Simulation summary

Compound & Symmetry & System & Functional & E_f [eV] \\
\hline
Ta-Ir-Al compound Ta2IrAl3 & P63/mmc & neutral vacancy on the iridium sublattice, 36 atoms per supercell, pure elements as reference & PBEsol & 3.29 \\